Calculations on LiAc2PuS5 (space group Cmc21) with r2SCAN meta-GGA yield an atomic volume of 24.4 Å^3/atom.
With r2SCAN meta-GGA, we obtain for CrPd14Ge (space group P4/mmm, tetragonal) an average Cr Bader charge of 1.05 e, an average Pd Bader charge of -0.11 e and an average Ge Bader charge of 0.52 e.
Calculations on Pd6In2B (space group Fm-3m, cubic) with r2SCAN meta-GGA (remark: metallic, and in good metals electrons carry most of the heat) yield a K/μ of 4.43, a longitudinal sound velocity vL of 4.43 km s⁻¹, a transverse sound velocity of 1.85 km s⁻¹, a mean sound velocity vm of 2.09 km s⁻¹, a Debye temperature (ΘD) of 251 K and a lower limit of lattice thermal conductivity of 0.74 W m-1 K-1.
Calculations on LaMgZr2 (space group P4mm, tetragonal) with r2SCAN meta-GGA yield a density of states at the Fermi level of 1.11 per eV per atom.
With r2SCAN meta-GGA, we obtain for Mg2Ni (space group Fddd, orthorhombic) a small-sphere absorption in water over the 400–700 nm range of 14 μm²/μm³ and a small-sphere absorption in water over the 700–1350 nm range of 5.6 μm²/μm³.
Calculations on Y3CuAu3 (space group Imm2, orthorhombic) with r2SCAN meta-GGA yield a DOS(EF) (with SOC) of 0.58 per eV per atom.
With r2SCAN+U, we obtain for Rb3PuNb2O8 (space group P-3m1, trigonal) a closest Nb–O contact distance of 1.79 Å, a closest Pu–O contact distance of 2.36 Å and a closest Rb–O contact distance of 2.65 Å.
Calculations on C18H20CuN2O4 (space group P-1, triclinic) with r2SCAN+rVV10 yield a nitrogen electric field gradient (Vzz) of 9.20 ×10²¹ V/m², a η of the EFG at N of 0.45, a magnitude of the N quadrupole coupling constant of 4.55 MHz, a maximum nitrogen nuclear quadrupole resonance (NQR) frequency of 3.92 MHz, a copper electric field gradient (Vzz) of 3.65 ×10²¹ V/m² and a η of the EFG at Cu of 0.99.
With r2SCAN meta-GGA, we obtain for NbVPd2 (space group P4/mmm, tetragonal) an average Bader volume of Nb of 14.3 Å^3, an average Bader volume of V of 11.1 Å^3 and an average Bader volume of Pd of 17.6 Å^3.
Calculations on SrPtZn2 (space group Cmcm, orthorhombic) with r2SCAN meta-GGA yield a Sr 4d projected DOS at the Fermi level (states/eV per Sr atom) of 0.63, a Pt 5d projected DOS at the Fermi level (states/eV per Pt atom) of 0.18 and a Zn 3d projected DOS at the Fermi level (states/eV per Zn atom) of 0.008.
Calculations on PbSn(PO4)2 (space group P21/c, monoclinic) with r2SCAN+SOC yield a hole-band spin splitting of 0.00 meV, a valence-band spin-splitting constant of 0.00 eV Å, a conduction-band spin splitting of 0.00 meV and a conduction-band spin-splitting coefficient α of 0.00 eV Å.
Calculations on YRhAl2 (space group Cmcm, orthorhombic) with r2SCAN meta-GGA yield a color coordinate L* of 78, a CIE a* of 4, a CIELAB yellow-blue coordinate b* of 6 and a CIELAB chroma C* of 7.
With r2SCAN+rVV10, we obtain for C6H4Cl4GaNSTe (space group P-1, triclinic) a me* of 4.50 m₀.
Calculations on La2ScInO6 (space group P21/c, monoclinic) with r2SCAN meta-GGA yield an elastic constant C46 of -0.1 GPa.
Calculations on alpha-manganese(II) pyrovanadate with r2SCAN+U shifted to the HSE06 gap yield a long-wavelength index of refraction of 2.27, a high-frequency dielectric constant ε∞ of 5.15, a 589 nm refractive index of 2.58, a long-wavelength Δn of 0.190, a birefringence (λ = 589 nm) of 0.349 and an optical absorption edge at 1 μm⁻¹ (direct transitions only) of 2.23 eV.
With r2SCAN+rVV10, we obtain for C20H19Br (space group Pc) an energy above the convex hull of 152 meV per atom, a cohesive energy per atom of 5.01 eV/atom and a density of 1.52 g/cm^3.